DFT results

At the PBEsol+SOC level, Ti$_{2}$Co$_{3}$Ni$_{2}$Al$_{3}$ (space group P4mm, No. 99) (on the lattice of Ti2Ru3Ni2Al3) shows a magnetization M of 0.24 Bohr magnetons per atom. According to DFT-HSE06, K$_{2}$MnFeC$_{6}$N$_{6}$ (space group Fm$\bar{3}$m, No. 225) has a magnetization M of 0.31 Bohr magnetons per atom. At the vdW-DF-C09 level, BaRhBiO$_{6}$ (space group P$\bar{3}$1c, No. 163) shows a magnetization M of 0.22 Bohr magnetons per atom. At the DFT-r2SCAN level, Ba$_{4}$Fe (space group Pm$\bar{3}$m, No. 221) shows a magnetization M of 0.45 Bohr magnetons per atom. According to DFT-r2SCAN, FeIr8 (space group I4/mmm) (+2% biaxial strain in the (001) plane) has a magnetization M of 0.22 Bohr magnetons per atom. According to HISS, Gd$_{4}$BiSbS$_{4}$ (space group P4/mmm, No. 123) has a magnetization M of 2.77 Bohr magnetons per atom. According to rVV10, MnNb$_{2}$Se$_{6}$ (space group C2/m, No. 12) (remark: not the ground state) has a magnetization M of 0.32 Bohr magnetons per atom. According to TM, Hf$_{2}$Ti$_{2}$Cr$_{3}$N$_{7}$ (space group R3m, No. 160) has a magnetization M of 0.43 Bohr magnetons per atom. At the PBEsol+SOC level, vanadyl molybdate (space group P4/n, No. 85) shows a magnetization M of 0.13 Bohr magnetons per atom. At the DFT (LDA) level, FeS$_{6}$F$_{2}$ (space group P$\bar{1}$, No. 2) (spins ferromagnetic) shows a magnetization M of 0.44 Bohr magnetons per atom. According to LDA+SOC, MnPtCoAl (space group F-43m) has a magnetization M of 1.24 Bohr magnetons per atom. According to DFT (LDA), ReTe2Cl12 (space group P-1) (+2.4% uniaxial strain along [001], other dimensions held) has a magnetization M of 0.20 Bohr magnetons per atom. At the DFT-PBEsol level, Hf$_{4}$CrCN$_{4}$ (space group I4mm, No. 107) shows a magnetization M of 0.28 Bohr magnetons per atom. At the vdW-DF-C09 level, Ru$_{2}$MoAl$_{7}$Co (space group Cm, No. 8) shows a magnetization M of 0.13 Bohr magnetons per atom. At the r2SCAN+rVV10 level, Ca$_{2}$MnSbO$_{6}$ (space group C2/m, No. 12) (remark: not the ground state) shows a magnetization M of 0.40 Bohr magnetons per atom. At the DFT-HSE06 level, ordered CoNiGe$_{0.5}$Si$_{0.5}$ (space group P4mm, No. 99) shows a magnetization M of 0.56 Bohr magnetons per atom. At the DFT-r2SCAN level, WMoCo (space group P3m1, No. 156) shows a magnetization M of 0.53 Bohr magnetons per atom. At the LDA (VWN) level, HfNi7 (space group P-6m2) shows a magnetization M of 0.08 Bohr magnetons per atom. At the DFT-r2SCAN level, MnNi2 (space group P21/m) (+1.5% uniaxial strain along [100]) (remark: doubtful: the cells may be in different spin or electronic states, so their differences needn't come from the stated change) shows a magnetization M of 0.05 Bohr magnetons per atom. According to r2SCAN+D3(BJ), osmium tetrachloride (space group Cmmm, No. 65) (+1% biaxial strain in the (001) plane) has a magnetization M of 0.00 Bohr magnetons per atom. At the PBEsol+SOC level, Ti$_{2}$Si$_{2}$O$_{7}$ (space group C2/m, No. 12) shows a magnetization M of 0.18 Bohr magnetons per atom. At the DFT-PBEsol level, Ti$_{4}$CoSe$_{8}$ (space group C2/m, No. 12) shows a magnetization M of 0.07 Bohr magnetons per atom. At the Hartree-Fock level, C$_{16}$H$_{28}$CuN$_{2}$O$_{2}$ (space group C2/c, No. 15) shows a magnetization M of 0.02 Bohr magnetons per atom. At the r2SCAN+rVV10 level, TaNbVWTe8 (space group Cm) (+1.5% biaxial strain in the (100) plane) (remark: doubtful) shows a magnetization M of 0.13 Bohr magnetons per atom.